When Ca₆As₃Br₂Cl (#157) is calculated with DFT-LDA (remark: doubtful: it includes the strain energy of another functional's geometry), the energy of mixing from Ca2AsCl and Ca2AsBr in the P3m1 structure is 2.175 meV/atom.